First-principles data

Q: What does r²SCAN give for Ba2YInAg2S2Se4 (C2/m, monoclinic) ([100] axis strained uniaxially by -0.75%)?
A: The calculated electronic band gap is 0.9 eV.

Q: What does WC give for Sc5SnS4 (I4/m) (remark: doubtful: it includes the strain energy of another functional's geometry)?
A: The ΔEf is -1.8 eV/atom.

Q: What does PET-OMat-S (machine-learned potential) give for Mg2ScN (R-3m, rhombohedral) (in the Mg2InN lattice)?
A: The modulus of rigidity (Hill average) is 32.25 GPa, the Young's modulus E in the Hill approximation is 83.74 GPa, the elastic stiffness c11 is 158.1 GPa, the elastic stiffness c12 is 41.67 GPa, the elastic stiffness c13 is 34.22 GPa and the elastic stiffness c33 is 102.0 GPa.

Q: What does PBEsol give for TaNb2WCo8 (P3m1, trigonal) (remark: without LO-TO splitting)?
A: The highest phonon wavenumber at q = 0 (without LO–TO splitting) is 387 1/cm.